First-principles data

Formula, Space group, System, Functional, Remark, Result
VTi2W3, "P4/mmm, no. 123", -, r2SCAN, -, density ρ 12.55 g cm⁻³; mean distance to the closest neighbouring atom 2.692 Å; a-axis length 3.107 Å; lattice constant c 9.567 Å; mean distance d_avg of the 14 nearest atoms from the Ti site 2.913 Å
HgSbP, "Cm, no. 8", "+1.6% strain along the [010] axis, no transverse cell relaxation", r2SCAN-L, -, electronic density of states near the Fermi level (within about 0.2 eV) 0.074 states/eV per atom
TaGa2Co, "F222, no. 22", -, PBEsol, doubtful: it relaxed to a cell whose proportions differ from the given one's by over 8%, electronic density of states near the Fermi level (within about 0.4 eV) 0.703 states/eV per atom; frequency of the highest optical mode at Γ in the computed cell 266.8 cm-1; ΔE_mix vs. I4/mmm TaCo3 and I4/mmm TaGa3 94.72 meV per atom
SnSSe, "P63mc, no. 186", -, rVV10, -, lowest zone-center optical phonon frequency (negative if imaginary) 27.63 cm-1